Si3N4 on the polar faces of GaN, N atom (bonded to 3 Si at 1.71 to 1.77 Å; 3.6 Å from the defect's centre; 5.3 Å into the amorphous Si3N4 from the interface at the N face (000-1) of GaN) at an N vacancy (charge +1; 3.7 Å into the amorphous Si3N4 from the interface at the Ga face (0001) of GaN) in a stack; HSE06 ΔSCF (remark: atoms' shifts narrowly missed their lab check; one small model of the interface; includes a wider rearrangement of the stack; a lower structure may be missing; includes this model's interface dipole); shift in the nitrogen 1s core-electron binding energy from its mean inside the pristine GaN 0.17 eV
AlAs (aluminum arsenide), defect pair of silicon on the aluminum site and oxygen on the arsenic site (SiAl–OAs), lowest-energy configuration for each charge state; HSE06 (remark: the pair may not be bound; not checked against measurements); minimum principal component of the elastic dipole tensor, charge state +2, Fermi level at the valence band maximum (positive for expansion) -11.0 eV; elastic dipole P_mid (intermediate eigenvalue, positive for outward expansion of the crystal), charge +2, EF = VBM 0.2 eV; highest elastic dipole principal value for the defect with charge +2, Fermi level at the top of the valence band (expansion positive) 1.0 eV
amorphous In-Zn oxide (In:Zn = 1:3), Zn atom (bonded to 4 O; 3.92 Å from the defect) at an O vacancy with one H 3.2 Å away (charge -1; as H on metal; the missing O was bonded to 4 Zn; the metals nearest to the vacant site are Zn at 1.5 Å, Zn at 1.6 Å, Zn at 2.0 Å, Zn at 2.7 Å and Zn at 3.2 Å); r²SCAN (remark: such values missed their lab check; a learned potential made the glass; it may ionize in a larger cell; metals trap two of the electrons, and in HSE06 such forms are almost never as stable as charge +1); zinc-67 quadrupolar coupling C_Q 19.1 MHz; ηQ 0.35
alpha-alumina in R-3c, defect pair of gallium on the aluminum site and carbon on the oxygen site (GaAl–CO), charge 0, spin 1, about C1 symmetry, nucleus: Al with 5 O at 1.82 to 2.05 Å and 1 C at 2.13 Å, 2.13 Å from the atom with the most spin; HSE06 (remark: the isotropic part lacks core polarization); aluminum-27 A-tensor principal value closest to zero 25.4 MHz; intermediate-magnitude principal value of the ²⁷Al hyperfine tensor 25.5 MHz; largest-magnitude principal value of the ²⁷Al hyperfine tensor 44.6 MHz